{"compound": "V₂AlC", "space_group": "No. 194", "system": "Cr diffusing interstitially", "method": "PBEsol on r2SCAN geometries", "magnetic moment of Cr at the transition state [μ_B]": 0}